Calculated properties

DFT (r2SCAN) run on Co at the (10-12)[1-210] symmetric tilt grain boundary of hcp Ru, one solute atom per 0.69 nm² (remark: this method missed its lab check) finished: energy change on moving the solute from a substitutional site in bulk Ru to the most stable segregation site = -0.55 eV